According to HSE06-D3//r2SCAN+rVV10, AlEt3 adsorbed on Si(100)-(2×1), with one NH2 and one H on each dimer, and every NH2 on the same side of the row (coverage 0.85 per nm², intact) (remark: not checked against measurements; counts from the monomer, though the vapour can be largely dimers) has an adsorption energy (negative if bound) of -1.57 eV.

According to HSE06 hybrid DFT, Cl replacing O paired with Sc replacing Zr (Cl_O–Sc_Zr) in monoclinic ZrO2 (P2_1/c) (in its lowest form at each charge) (remark: its two charges lie on unlike sites or axes; not checked against measurements) has a transition level above valence band (+2/0) of 0.92 eV, a pressure coefficient of the transition level's height above the valence band (+2/0) of -3 meV/GPa and a pressure coefficient of the transition level's depth below the conduction band (+2/0) of -1 meV/GPa.

According to a mean-field microkinetic model on optB88-vdW//rev-vdW-DF2 (worse than guessing on published processes), the Ru(tmm)(CO)3/purge/O3/purge/H2/purge sequence for thermal ALD of Ru on Ru(10-11) (doses: 10 Pa for 2 s then 100 Pa for 10 s then 100 Pa for 10 s, with 5 s purges, tmm: trimethylenemethane) (remark: this model missed its lab check; the model has no sink for the precursor's carbon, so any that stays limits growth; saturation is unsure, as dense layers rebuild the surface; self-limited growth) has a net Ru growth per cycle (100 °C) of 2.5 atoms/nm², a net Ru growth per cycle (200 °C) of 3.9 atoms/nm², a net Ru growth per cycle (300 °C) of 4.1 atoms/nm² and a net Ru growth per cycle (400 °C) of 4.3 atoms/nm².

At the RPBE//r2SCAN+rVV10 level, the reaction O-Sb(NMe2)2* + H2O → O-Sb(NMe2)(OH)* + HNMe2 (co-reactant's ligand exchange; following O-H* + Sb(NMe2)3 → O-Sb(NMe2)2* + HNMe2; the grafted Sb is bonded to one O of the surface) on α-cristobalite SiO2(101) with 4.9 single silanols per nm² (1.63 nm² cell) (remark: r2SCAN+rVV10 missed its lab check on barriers; a higher saddle may lie on the way; other bonds change too; the saddle covers only a later part of the step; the saddle covers only part of the step) shows a reverse barrier (from the adsorbed products) of 0.45 eV.

According to r2SCAN with half a core hole, an O atom (neighbours In at 2.06 Å (which has 5 O), In at 2.07 Å (6 O), In at 2.11 Å (6 O)) in amorphous In-Ga-Zn oxide (In:Ga:Zn = 5:1:6) (defect-free, quenched sample 6, 1 eV broadening, energy scale calibrated to ZnO's measured peak) (remark: not checked against measurements; a learned potential made the glass) has a peak cross-section of the O K-edge absorption (1st of 3 peaks) of 0.85 Mb, a peak cross-section of the O K-edge absorption (2nd of 3 peaks) of 0.82 Mb and a peak cross-section of the O K-edge absorption (3rd of 3 peaks) of 0.49 Mb.

At the DD-PBE0 on HSE06 geometries level, S on As's site next to a vacancy of Ga in zinc-blende GaAs (F-43m) (charge 0, spin 1, about Cs symmetry, nucleus: As with 3 Ga at 2.44 to 2.46 Å, with the most spin, mean of 2 alike) (remark: the ground state is unsure) shows a quadrupole coupling eQVzz/h of ⁷⁵As of 51.6 MHz and a net spin on the atom (in its Voronoi cell) of 0.373 electrons.

At the r2SCAN meta-GGA level, an O atom (bonded to 2 Ga and 1 Zn; 3.23 Å from the defect) at interstitial H (charge -1; as H on metal; nearest metals Ga at 1.5 Å, Ga at 2.7 Å, Ga at 2.8 Å, Ga at 3.2 Å and Zn at 3.4 Å) in a-Ga-Zn-O (cation ratio Ga:Zn = 5:1) (remark: such values missed their lab check; a learned potential made the glass; usually not the lowest form at this charge) shows a quadrupole coupling C_Q of ¹⁷O of 5.85 MHz and a field-gradient asymmetry η of 0.39.

According to HSE06 hybrid DFT, B on Al's site next to S on N's site in wurtzite AlN (P63mc) (charge 0, spin 1/2, about Cs symmetry, nucleus: N with 1 B at 1.60 Å and 3 Al at 1.90 to 1.93 Å, 1.6 Å from the atom with the most spin, mean of 2 alike) (remark: this charge is never the stable one) has an isotropic ¹⁴N hyperfine coupling a of 15.6 MHz, an axial ¹⁴N hyperfine coupling b (A∥ = a + 2b) of 1.64 MHz, a quadrupole coupling eQVzz/h of ¹⁴N of 1.58 MHz, a field-gradient asymmetry η of 0.18, a net spin on the atom (in its Voronoi cell) of 0.042 electrons and a net s spin on the atom (in its PAW sphere) of 0.005 electrons.

According to HSE06-D3(BJ)//r2SCAN+rVV10, the reaction Al(OH)2* + F* → Al vacancy + AlF(OH)2(g) at a top Al atom (originally bonded to 3 F and 3 O) on fluorinated α-phase Al2O3(0001) with 10.2 F per square nanometre (in a rebuilt form of the surface, 1.37 nm² cell) (remark: not checked against measurements; the surface has many rebuilt forms, and lower ones may exist) has a desorption energy of the etch product of 5.65 eV.

According to PBEsol on rescaled r2SCAN geometries, a free-standing 1.96 nm thick (0001) film of Ta2N (P-3m1) (12 atomic layers, both faces Ta-terminated and cut 1.26 Å above the next N layer) has a density of states at the Fermi level of 0.514 states/(eV atom).

According to rev-vdW-DF2, the reaction Ru(acac)2(CO)2* → Ru(acac)2(CO)* + CO* on Al-terminated RuAl(100) precovered with 11.2 H per nm² (1.61 nm² cell, acac: acetylacetonate) (remark: this method missed its lab check on clean surfaces' barriers) has an activation barrier from the adsorbed reactant of 1.05 eV.

At the r2SCAN+rVV10//rev-vdW-DF2 level, SiH3SiHSiH3 on Mo3Si(110) with Si termination and an F precoverage of 14.8 per nm² (1.35 nm² cell) (remark: the same calculation in rev-vdW-DF2 missed its lab check on clean surfaces; the surface itself rearranges; the layer rearranges into a lower form than its reference; an adsorbate has partly split; may include a further rebuilding of the surface) shows a change in adsorption energy from the clean surface (positive if weaker) of 2.22 eV.

At the r2SCAN meta-GGA level, polar orthorhombic (Pca21) HfO2 with Li on 6.25% of the cation sites and compensating vacancies on 4.69% of the O sites (stress-free, one quasi-random Hf30Li2O61 cell, uniform polarization reversal with oxygen crossing the cation planes, through Pbcm) (remark: the same calculation in r2SCAN+rVV10 missed its lab check; real films switch at far lower fields) shows an intrinsic coercive field from the path's steepest slope (forward) of 24.0 MV/cm and an intrinsic coercive field from the path's steepest slope (backward) of 18.2 MV/cm.

At the optB88-vdW//rev-vdW-DF2 level, the surface reaction Co(CH2CHCH2)(CO)3(ads) → Co(CH2CHCH)(CO)3(ads) + H(ads) on Co/Si-terminated CoSi(100) initially covered with N(CH3)2 at 2.6 per nm² (1.56 nm² cell) (remark: the same calculation in rev-vdW-DF2 missed its lab check on clean surfaces' barriers) shows an energy of the transition state relative to the gas-phase reactant of -1.22 eV and an energy of the transition state less that on the clean surface, both relative to the gas of 0.18 eV.

At the rev-vdW-DF2 level, SiH2I(ads) on Si-terminated t-MoSi2(112) (I precoverage = 5.6 nm⁻²) (1.24 nm² cell) (remark: the surface itself rearranges; the layer rearranges into a higher form than its reference, and a lower one may exist; an adsorbed state may be short-lived; the search may have missed a lower arrangement of the layer) shows a net Bader charge on the adsorbate of 0.01 e, a work function change on adsorption of -0.14 eV and a highest harmonic wavenumber of the adsorbate of 2179 cm-1.

At the r2SCAN meta-GGA level, GaP:Se (F-43m, [Se] = 1.5×10²¹ cm⁻³, 6.25% of the P sublattice) (periodic array of neutral dopants, at the undoped r2SCAN lattice, no spin-orbit coupling) (remark: the same calculation in HSE06 missed its lab check) shows a calculated change in the band gap on doping (between the host-like band edges) of -0.012 eV.

At the r2SCAN on HSE06 geometries level, Au replacing Ga (Au_Ga) in wurtzite GaN (charge -1, spin 1/2, about C3v symmetry, nucleus: Ga with 4 N at 1.95 to 1.96 Å, 5.19 Å from the atom with the most spin) (remark: the isotropic part lacks core polarization; in a test radical the isotropic part was over 25% off the all-electron value) shows an isotropic ⁶⁹Ga hyperfine coupling a of -5.93 MHz and an axial ⁶⁹Ga hyperfine coupling b (A∥ = a + 2b) of 0.24 MHz.

At the r2SCAN meta-GGA level, an In atom (bonded to 6 O; 3.94 Å from the defect) at an O vacancy holding one H (charge -1; as H on metal; the missing O was bonded to 3 In and 1 Zn; nearest metals In at 2.0 Å, Zn at 2.2 Å, In at 2.3 Å, In at 2.3 Å and Ga at 3.0 Å) in amorphous 3:1:1 indium-gallium-zinc oxide (remark: not checked against measurements; a learned potential made the glass; it may ionize in a larger cell; metals trap two of the electrons, and in HSE06 such forms are almost never as stable as charge +1; includes a lasting rearrangement of the glass; without the cell's charged background, about 0.2 eV higher per unit of positive charge; with the core hole its sign may differ) shows an initial-state In 1s binding-energy shift (relative to its element's mean in the defect-free film) of 0.17 eV and an initial-state In 1s binding-energy shift (relative to the same atom without the defect) of 0.34 eV.

At the r2SCAN+rVV10//rev-vdW-DF2 level, the elementary step CpH* → (Cp)* + H* over Rh(100) (remark: the same calculation in rev-vdW-DF2 missed its lab check) shows an activation barrier from the adsorbed reactant of 0.17 eV and an energy of the transition state relative to the gas-phase reactant of -2.87 eV.

According to HSE06 hybrid DFT, Sn replacing Ga paired with antisite Zn on the Ga sublattice (Sn_Ga–Zn_Ga) in monoclinic ZnGaInO4 (P2/m) (Ga and Zn ordered in rows, charge +1, spin 1/2, about C1 symmetry, nucleus: Zn with 4 O at 1.95 to 2.11 Å, part of the defect, 2.11 Å from the atom with the most spin) has a quadrupole coupling eQVzz/h of ⁶⁷Zn of 21.4 MHz, a field-gradient asymmetry η of 0.28, a net spin on the atom (in its Voronoi cell) of -0.003 electrons, a net s spin on the atom (in its PAW sphere) of -0.003 electrons, a net p spin on the atom (in its PAW sphere) of -0.004 electrons and a net d spin on the atom (in its PAW sphere) of 0.005 electrons.

According to RPBE on rescaled r2SCAN geometries, a free-standing 1.13 nm thick (112) film of NbAs (I41md) (10 atomic layers, unlike faces with the top one Nb-terminated, with 3.2 H atoms/nm² adsorbed in an ordered layer on the top face) (remark: functionals differ widely on its moments; a lower magnetic state may have been missed) has a largest atomic magnetic moment of 0.32 μB, a lowest atomic magnetic moment (negative if opposed to the largest) of -0.02 μB and a net sum of the atomic magnetic moments (per 21-atom cell) of 0.53 μB.

At the r2SCAN meta-GGA level, an O atom (bonded to 4 In; 3.25 Å from the defect) at interstitial H (charge +1; as a hydroxyl; nearest metals In at 2.6 Å, In at 2.7 Å, In at 2.8 Å, In at 2.9 Å and In at 3.0 Å) in a-In-Zn-O (cation ratio In:Zn = 5:1) (remark: not checked against measurements; a learned potential made the glass; without the cell's charged background, about 0.2 eV higher per unit of positive charge; with the core hole its sign may differ) shows an initial-state O 1s binding-energy shift (relative to its element's mean in the defect-free film) of 0.05 eV and an initial-state O 1s binding-energy shift (relative to the same atom without the defect) of 0.04 eV.

At the ωB97X-D3(BJ) level, the reactant complex of the gas-phase ligand exchange Sn(N(CH3)2)4 + Al(CH3)3 → Sn(N(CH3)2)3(CH3) + Al(N(CH3)2)(CH3)2 (singlet) shows an entropy at 298 K and 1 bar relative to the separated reactants of -206.0 J/(mol K) and a total Hirshfeld charge on the first reactant's atoms of 0.32 e.

According to B3LYP-D4/C-PCM, the intermediate for Si-O bond breaking in Si(GeH3)3-OH, a molecular cluster model of SiGe, under acid hydrolysis by H3O⁺ in water (3 further explicit waters, etchant at 1 mol/L, associative path; at this point: adduct) has a Si-O distance (bond to the leaving group) of 2.269 Å.